DFT results

Formula; Space group; Case; Functional; Remark; Result
zinc-blende cadmium monosulfide; F4̄3m; phosphorus at an interstitial site (Pᵢ); HSE06 hybrid DFT; the guest may have taken a host atom's site; nearest-neighbour distance dNN of P (neighbour: S), charge -1 2.10 Å
CdI2-type hafnium(IV) sulfide; -; phosphorus at an interstitial site (Pᵢ); DD-RSH-CAM; the guest may have taken a host atom's site; nearest-neighbour distance dNN of P (neighbour: S), charge +3 2.13 Å